Computed values

| Crystal | Method | Remark | Result |
|---|---|---|---|
| P6/mmm NbB2(0001) on R-3m LiRhO2(0001) | r2SCAN+rVV10 with HSE06 band edges | this method failed a lab check: a barrier's change between two metals on one substrate | electron barrier 0.68 eV; hole barrier 2.70 eV |
| Cd0.0625Mg0.9375S0.1875Se0.8125/Hg0.5Cd0.5S on InP(001) | HSE06 + SOC | - | electron barrier from the first layer into the second -1.687 eV; hole barrier from the first layer into the second -0.585 eV; calculated first layer's gap 3.432 eV; calculated second layer's gap 1.161 eV |
| Ti₂O₃(0001)/As₂Se₃(010) interface | r2SCAN+rVV10 | - | shortest distance across 2.54 Å; interface dipole -0.84 eV |
| Cmcm ZrSi2(001) on P21/c ZrO2(110) | r2SCAN+rVV10 | - | shortest distance across 1.68 Å; interface dipole 1.42 eV |
| PdPb₂ deposited on Si(001) | DFT (r2SCAN) | - | interface energy 0.54 J/m² |
| HfB₁₂(111)/MoO₃(100) interface | r2SCAN+rVV10 | - | shortest distance across 1.37 Å; interface dipole -1.30 eV |
| HfS₂/ZrS₂ bilayer | r2SCAN+rVV10 with HSE06 band edges | this method failed a lab check: barrier for holes | hole barrier from the lower sheet into the upper -0.109 eV |
| BaAgSb(0001) on a HfSe₂(0001) substrate | r2SCAN+rVV10 with HSE06 band edges | - | valence offset (film less substrate) 1.36 eV; conduction offset (film less substrate) 0.72 eV |
| amorphous Al0.6Si0.4O1.24N0.31 on 4H-SiC | r2SCAN with hybrid band edges | a learned potential made the glass; this method failed a lab check: barrier for electrons | electron barrier 1.497 eV |
| TiGe₂(111)/Tl₂O(0001) contact | r2SCAN+rVV10 with HSE06 band edges | this method failed a lab check: a barrier's change between two metals on one substrate | electron barrier 0.01 eV; hole barrier 0.95 eV |
| GaAsP (50% P)/InGaP (43.75% In) heterojunction on GaAs(001) | HSE06 + SOC | - | electron barrier from the first layer into the second -0.091 eV; hole barrier from the first layer into the second 0.312 eV; calculated first layer's gap 1.734 eV; calculated second layer's gap 1.955 eV |
| ScNi deposited on AlN(0001) | r2SCAN with HSE06 band edges | this method failed its lab check | electron barrier 2.95 eV; hole barrier 2.66 eV |